Crystal  System  Method  Remark  Result
amorphous HfO2 with 6.7 OH/nm²  reaction O-[C3H9Si]* + Hf(OtBu)4 → O-Hf(OtBu)3* + [C3H9Si]OtBu (Hf(OtBu)4 = tetrakis(tert-butoxo)hafnium) at a full inhibitor layer of (dimethylamino)trimethylsilane (bound by SiMe3(NMe2) + H* → SiC3H9* + C2H7N; 2.5 per nm²), 1.19 nm² supercell, gas pressure 10 Pa  transition-state theory on optB88-vdW//r²SCAN+rVV10  not checked against measurements; crowded by its periodic images; one patch of a glass that a learned potential made; with estimated vibrations  log10 of the net turnover frequency in s⁻¹ at 150 °C, neglecting competing reactions -16.5; log10 of the net turnover frequency in s⁻¹ at 250 °C, neglecting competing reactions -14.9; log10 of the net turnover frequency in s⁻¹ at 350 °C, neglecting competing reactions -13.8
methyl-terminated amorphous SiO2 with residual OH (2.8 Si-CH3 and 1.4 OH per nm²), a model of SiOCH  reaction O-H* + Ru(tmm)(CO)3 → O-Ru(CO)3(tmm·H)* (Ru(tmm)(CO)3 = tricarbonyl(trimethylenemethane)ruthenium) at a full inhibitor layer of (dimethylamino)dimethyl(3,3,3-trifluoropropyl)silane (bound by SiMe2(C2H4CF3)(NMe2) + H* → SiC5H10F3* + C2H7N; 0.7 per nm²), 1.45 nm² supercell, gas pressure 10 Pa  transition-state theory on optB88-vdW//r²SCAN+rVV10  not checked against measurements; an unconfirmed saddle; includes a rearrangement of the surface; one patch of a glass that a learned potential made; the product can fall back, so it assumes a further step that takes 1 s; the slab may have a lower form; with estimated vibrations  log10 of the net turnover frequency in s⁻¹ at 150 °C, neglecting competing reactions -19.1; log10 of the net turnover frequency in s⁻¹ at 250 °C, neglecting competing reactions -18.1; log10 of the net turnover frequency in s⁻¹ at 350 °C, neglecting competing reactions -17.4
amorphous Al2O3 with 7.2 OH per nm²  reaction O-H* + MoO2Br2 → O-MoO2Br* + HBr at a full inhibitor layer of aniline (bound by aniline + OH* → C6H6N* + H2O; 4.5 per nm²), 1.11 nm² cell, gas at 10 Pa  transition-state theory on rev-vdW-DF2//r²SCAN+rVV10  not checked against measurements; from a constrained structure, not a true saddle; one patch of a glass that a learned potential made; the slab has a lower form; the top may be a constrained point on the way into the layer; with estimated vibrations  log10 of the net turnover frequency in s⁻¹ at 250 °C, neglecting competing reactions -17.1; log10 of the net turnover frequency in s⁻¹ at 400 °C, neglecting competing reactions -13.5; log10 of the net turnover frequency in s⁻¹ at 550 °C, neglecting competing reactions -11.2
bare Ru(0001) surface  reaction RuCpEt(CO)2 → C9H9O2Ru* + H* (by C-H scission; RuCpEt(CO)2 = dicarbonyl(cyclopentadienyl)(ethyl)ruthenium) at a full inhibitor layer of (dimethylamino)trimethylsilane (bound by SiMe3(NMe2) → SiC5H14N* + ½ H2; 1.9 per nm²), 1.57 nm² supercell, gas pressure 10 Pa  transition-state theory on rev-vdW-DF2//r²SCAN+rVV10  not checked against measurements; an unconfirmed saddle; assumes that the H is carried off; the inhibitors move aside, over an unknown barrier; with estimated vibrations  log10 of the net turnover frequency in s⁻¹ at 150 °C, neglecting competing reactions -8.0; log10 of the net turnover frequency in s⁻¹ at 250 °C, neglecting competing reactions -7.1; log10 of the net turnover frequency in s⁻¹ at 350 °C, neglecting competing reactions -6.4
amorphous Ta2O5 with 4.7 OH/nm²  reaction O-H* + Mo(NtBu)2(NMe2)2 → O-Mo(NtBu)2(NMe2)* + HNMe2 (Mo(NtBu)2(NMe2)2 = bis(tert-butylimido)bis(dimethylamido)molybdenum), 1.27 nm² supercell, gas pressure 10 Pa  transition-state theory on HSE06-D3(BJ)//r²SCAN+rVV10  r2SCAN+rVV10 missed its lab check on sticking probabilities; a lower, reacted state exists; an upper limit; crowded by its periodic images; no saddle was found; one patch of a glass that a learned potential made; the slab has a lower form  log10 of the net turnover frequency in s⁻¹ at 150 °C, neglecting competing reactions 4.2; log10 of the net turnover frequency in s⁻¹ at 250 °C, neglecting competing reactions 4.1; log10 of the net turnover frequency in s⁻¹ at 350 °C, neglecting competing reactions 4.1; log10 of the net turnover frequency in s⁻¹ at 450 °C, neglecting competing reactions 4.0
bare Mo(110) surface  reaction [C5H7O2]* + Mo(CO)6 → [C5H7O2]Mo(CO)5* + CO at a full inhibitor layer of acetylacetone (enol) (bound by Hacac → C5H7O2* + ½ H2; 3.3 per nm²), 1.54 nm² supercell, gas pressure 10 Pa  transition-state theory on r²SCAN+rVV10  not checked against measurements; an unconfirmed saddle; with estimated vibrations  log10 of the net turnover frequency in s⁻¹ at 150 °C, neglecting competing reactions -24.6; log10 of the net turnover frequency in s⁻¹ at 250 °C, neglecting competing reactions -20.6; log10 of the net turnover frequency in s⁻¹ at 350 °C, neglecting competing reactions -17.8
hydroxylated wurtzite ZnO(0001) (5.6 bridging OH/nm²)  reaction aniline → NHPh* + H* (by N-H scission), 1.08 nm² supercell, gas pressure 10 Pa  transition-state theory on ωB97M-V//r²SCAN+rVV10  r2SCAN+rVV10 missed its lab check on sticking probabilities; includes a rearrangement of the surface; the polar slab has an unscreened field; the product can fall back, so it assumes a further step that takes 1 s  log10 of the net turnover frequency in s⁻¹ at 150 °C, neglecting competing reactions -4.8; log10 of the net turnover frequency in s⁻¹ at 250 °C, neglecting competing reactions -3.9; log10 of the net turnover frequency in s⁻¹ at 350 °C, neglecting competing reactions -4.7; log10 of the net turnover frequency in s⁻¹ at 450 °C, neglecting competing reactions -6.0
amorphous Si3N4 with 4.3 NH2 and 4.3 NH per nm²  reaction Mo(CO)6 → MoC6O6(NH2)* (in which the surface's Si-N bond parts, with what it took from the surface in brackets) at a full inhibitor layer of acetic acid (bound by AcOH + NH2* → C2H3O2* + NH3; 4.3 per nm²), less one molecule per cell,, 1.16 nm² cell, gas at 10 Pa  transition-state theory on optB88-vdW//r²SCAN+rVV10  not checked against measurements; its edge-sharing tetrahedra may be unusually reactive; one patch of a glass that a learned potential made; the slab has a lower form; with estimated vibrations  log10 of the net turnover frequency in s⁻¹ at 150 °C, neglecting competing reactions -11.7; log10 of the net turnover frequency in s⁻¹ at 250 °C, neglecting competing reactions -9.5; log10 of the net turnover frequency in s⁻¹ at 350 °C, neglecting competing reactions -8.2
bare W(110) surface  reaction [S]* + Hf(OtBu)4 → OtBu* + [S]Hf(OtBu)3* (Hf(OtBu)4 = tetrakis(tert-butoxo)hafnium) at a full inhibitor layer of butanethiol (bound by BuSH → C4H9* + S* + ½ H2; 2.7 per nm²), less one molecule per cell,, 1.48 nm² supercell, gas pressure 10 Pa  transition-state theory on rev-vdW-DF2//r²SCAN+rVV10  not checked against measurements; from a constrained structure, not a true saddle; the product can fall back, so it assumes a further step that takes 1 s; the separated products may be too high; with estimated vibrations  log10 of the net turnover frequency in s⁻¹ at 150 °C, neglecting competing reactions -18.8; log10 of the net turnover frequency in s⁻¹ at 250 °C, neglecting competing reactions -19.3; log10 of the net turnover frequency in s⁻¹ at 350 °C, neglecting competing reactions -19.7
hydroxylated monoclinic ZrO2(-111), with 4.5 bridging OH per nm²  reaction [C4H9S]* + Hf(NMe2)4 → NMe2* + [C4H9S]Hf(NMe2)3 (Hf(NMe2)4 = tetrakis(dimethylamido)hafnium) at a full inhibitor layer of butanethiol (bound by BuSH + OH* → C4H9S* + H2O; 3.0 per nm²), 1.33 nm² cell, gas at 10 Pa  transition-state theory on ωB97M-V//r²SCAN+rVV10  not checked against measurements; in the adsorbed product the ligand only bridges to the surface; no saddle was found; the products lie above the transition state; with estimated vibrations  log10 of the net turnover frequency in s⁻¹ at 150 °C, neglecting competing reactions -5.4; log10 of the net turnover frequency in s⁻¹ at 250 °C, neglecting competing reactions -3.8; log10 of the net turnover frequency in s⁻¹ at 350 °C, neglecting competing reactions -2.7
clean TiN (100) facet  reaction RuO4 → RuO3* + O* at a full inhibitor layer of trichloro(propyl)silane (bound by Si(nPr)Cl3 → SiC3H7Cl2* + Cl*; 1.7 per nm²), 1.78 nm² supercell, gas pressure 10 Pa  transition-state theory on rev-vdW-DF2//r²SCAN+rVV10  not checked against measurements; its electronic state is in doubt; the product can fall back, so it assumes a further step that takes 1 s; with estimated vibrations  log10 of the net turnover frequency in s⁻¹ at 150 °C, neglecting competing reactions -14.9; log10 of the net turnover frequency in s⁻¹ at 250 °C, neglecting competing reactions -11.9; log10 of the net turnover frequency in s⁻¹ at 350 °C, neglecting competing reactions -9.8
bare (001) face of TiSi2 in the C54 structure (Strukturbericht notation)  reaction Hf(NMe2)4 → Hf(NMe2)3* + NMe2* (Hf(NMe2)4 = tetrakis(dimethylamido)hafnium), 1.57 nm² supercell, gas pressure 10 Pa  transition-state theory on rev-vdW-DF2//r²SCAN+rVV10  this method missed its lab check on sticking probabilities; the product can fall back, so it assumes a further step that takes 1 s; the slab has a lower form  log10 of the net turnover frequency in s⁻¹ at 150 °C, neglecting competing reactions 3.0; log10 of the net turnover frequency in s⁻¹ at 250 °C, neglecting competing reactions 2.6; log10 of the net turnover frequency in s⁻¹ at 350 °C, neglecting competing reactions 2.3; log10 of the net turnover frequency in s⁻¹ at 450 °C, neglecting competing reactions 2.1
Cu2O(100) surface bearing 5.6 bridging OH groups per nm², representing the native oxide of copper  reaction O-H* + Hf(NMe2)4 → O-Hf(NMe2)3* + HNMe2 (Hf(NMe2)4 = tetrakis(dimethylamido)hafnium) at a full inhibitor layer of aniline (bound by aniline + OH* → C6H6N* + H2O; 4.2 per nm²), less one molecule per cell,, 1.43 nm² supercell, gas pressure 10 Pa  transition-state theory on HSE06-D3(BJ)//r²SCAN+rVV10  not checked against measurements; with estimated vibrations  log10 of the net turnover frequency in s⁻¹ at 150 °C, neglecting competing reactions -15.6; log10 of the net turnover frequency in s⁻¹ at 250 °C, neglecting competing reactions -13.8; log10 of the net turnover frequency in s⁻¹ at 350 °C, neglecting competing reactions -12.7
Si(100)-2×1:H, with a single H on every dimer atom  reaction Ru(PhEt)(Et-chd) → Ru(PhEt)* + Et-chd (Ru(PhEt)(Et-chd) = (1-ethyl-1,4-cyclohexadiene)(ethylbenzene)ruthenium), 1.18 nm² supercell, gas pressure 10 Pa  transition-state theory on r²SCAN+rVV10  this method missed its lab check on sticking probabilities; a lower path may exist; from a constrained structure, not a true saddle; other bonds change too; with estimated vibrations  log10 of the net turnover frequency in s⁻¹ at 150 °C, neglecting competing reactions -2.5; log10 of the net turnover frequency in s⁻¹ at 250 °C, neglecting competing reactions -2.8; log10 of the net turnover frequency in s⁻¹ at 350 °C, neglecting competing reactions -3.0; log10 of the net turnover frequency in s⁻¹ at 450 °C, neglecting competing reactions -3.1
disordered RuO2 adlayer on Ru(0001) with surface OH coverage of 3.8 per nm² (model of native RuOx on Ru)  reaction Ru(tmm)(CO)3 → Ru(tmm)(CO)2* + CO (Ru(tmm)(CO)3 = tricarbonyl(trimethylenemethane)ruthenium) at a full inhibitor layer of butanethiol (bound by BuSH + OH* → C4H9S* + H2O; 3.8 per nm²), 1.57 nm² supercell, gas pressure 10 Pa  transition-state theory on rev-vdW-DF2//r²SCAN+rVV10  not checked against measurements; a higher saddle may lie on the way; from a constrained structure, not a true saddle; its electronic state is in doubt; one patch of a glass that a learned potential made; other bonds change too; the true top may be higher; with estimated vibrations  log10 of the net turnover frequency in s⁻¹ at 150 °C, neglecting competing reactions -33.3; log10 of the net turnover frequency in s⁻¹ at 250 °C, neglecting competing reactions -27.2; log10 of the net turnover frequency in s⁻¹ at 350 °C, neglecting competing reactions -23.0